The (100) surface of Hg2SeTe [Pmn21] (9.0 Å film) was studied in LAK, where its calculated energy band gap equals 0.92 eV. The (010) surface of CaNi2P4 [Fddd] (4.6 Å film) was studied in HISS, where its calculated energy band gap equals 0.00 eV. The (001) surface of Ca5Se4Te [I4/m] (6.0 Å film) was studied in DFT-HSE06, where its calculated energy band gap equals 3.30 eV. Within DFT-HSE06, rhombohedral Nb3N2 [R-3c, No. 167] is found to have a calculated energy band gap of 0.00 eV.